First-principles data

At the r2SCAN+U level, MnTiO4 (Pmmm, no. 47) shows a bulk elastic modulus of 237 GPa. According to r2SCAN+U, ScWO3 (R3c) has a maximal altermagnetic spin-splitting energy of 0.21 eV, a mean altermagnetic spin-splitting energy ⟨ΔE⟩ of 0.033 eV and an energy of the lowest non-altermagnetic order relative to the lowest altermagnetic order of 21.3 meV per magnetic atom. According to DFT (r2SCAN), RbEuAs2O7 (R3, no. 146) (remark: the magnetic order is undecided) has a largest site-resolved magnetic moment of 5.93 Bohr magnetons, a spontaneous magnetization of 0.35 T and a magnetic energy difference ΔE = E_other − EFM (lowest-energy other order) of 0.0 meV per magnetic atom. At the r2SCAN+rVV10 level, TlLaSe2 (R-3m, no. 166) shows an energy required to release solid Se of 1.31 eV/atom and a mass fraction released as Se in the first step of 6.3 %. According to r2SCAN+U, Ca2CoAlO5 (C2, no. 5) has a largest site-resolved magnetic moment of 2.91 Bohr magnetons, a spontaneous magnetization of 0.00 T and a magnetic energy difference ΔE = E_other − EFM (lowest-energy other order) of -3 meV per magnetic atom. At the DFT (r2SCAN) level, Ca2PtN2 (I4/mmm, no. 139) shows a volume per atom of 16 Å3/atom. At the r2SCAN+rVV10 level, Ba2SiS4 (Pnma, no. 62) shows a formation enthalpy of -1.9 eV/atom. At the DFT (LDA) level, La2PtGe6 (Amm2, no. 38) (compare: mixture) shows a volume in the local-density approximation of 21.00 Å3/atom and a LDA formation energy of -0.620 eV/atom. At the DFT (r2SCAN) level, LiOsGe (Pnma, no. 62) shows a volume per atom of 16 Å3/atom. According to r2SCAN+rVV10, CsAsCl4 (P-1, no. 2) has a calculated minimum vertical gap between the valence and conduction bands of 2.63 eV. According to r2SCAN+U, CoVO4 (C2, no. 5) has a net spin moment of 0.0 μB/atom. According to DFT (r2SCAN), LiGa2F7 (C222, no. 21) has a formation enthalpy of -2.9 eV/atom.